Al5 Co1 Ni4 (P4/mmm)
functional: SevenNet-0 (machine-learned potential)
lowest optical phonon frequency at Γ (imaginary shown as negative): 73.89 cm⁻¹

Mg1 Se2 Zn1 (R3m)
functional: PBEsol+D3
lowest optical phonon frequency at Γ (imaginary shown as negative): 50.49 cm⁻¹

Ga1 In4 P5 (R3m)
functional: PET-OMat-S (machine-learned potential)
lowest optical phonon frequency at Γ (imaginary shown as negative): 39.88 cm⁻¹

Fe2 Ni1 Pt1 (Pmmm)
functional: EAM (force field)
lowest optical phonon frequency at Γ (imaginary shown as negative): 92.75 cm⁻¹

Ti2AlAs (Imm2)
functional: MACE-MPA-0 (machine-learned potential)
lowest optical phonon frequency at Γ (imaginary shown as negative): 87.17 cm⁻¹

Ge2 Mn2 Th1 (I4/mmm)
functional: SevenNet-l3i5 (machine-learned potential)
lowest optical phonon frequency at Γ (imaginary shown as negative): 95.16 cm⁻¹

Hf2 S6 Zr1 (C2/m)
functional: PET-OMat-S+D3(BJ) (machine-learned potential)
lowest optical phonon frequency at Γ (imaginary shown as negative): 55.57 cm⁻¹

Cd1 Pb3 Rh2 (Fmm2)
functional: MACE-MPA-0 (machine-learned potential)
lowest optical phonon frequency at Γ (imaginary shown as negative): 56.39 cm⁻¹

As1 Cd1 Hg1 I1 (R3m)
functional: MACE-MPA-0 (machine-learned potential)
lowest optical phonon frequency at Γ (imaginary shown as negative): 19.16 cm⁻¹

HfZrTiN3 (Imm2)
functional: PET-MAD-S 1.6 (machine-learned potential)
lowest optical phonon frequency at Γ (imaginary shown as negative): 139.6 cm⁻¹

Ag1 Al2 Cu1 (Imm2)
functional: PET-MAD-S 1.6 (machine-learned potential)
lowest optical phonon frequency at Γ (imaginary shown as negative): 93.32 cm⁻¹

Co1 Fe2 Ni1 (P4/mmm)
functional: DFT-LDA
lowest optical phonon frequency at Γ (imaginary shown as negative): 199.1 cm⁻¹

Al1 Ru2 Ta1 (P4/mmm)
functional: PET-MAD-S 1.6 (machine-learned potential)
lowest optical phonon frequency at Γ (imaginary shown as negative): 141.0 cm⁻¹

Li1 Nb1 S3 (R3c)
functional: SevenNet-l3i5 (machine-learned potential)
lowest optical phonon frequency at Γ (imaginary shown as negative): 54.35 cm⁻¹

Hg1 Mn2 S3 (Imm2)
functional: PET-OMat-S (machine-learned potential)
lowest optical phonon frequency at Γ (imaginary shown as negative): 36.52 cm⁻¹

Hf1 N2 Zr1 (P-6m2)
functional: GGA-PBE
lowest optical phonon frequency at Γ (imaginary shown as negative): 149.0 cm⁻¹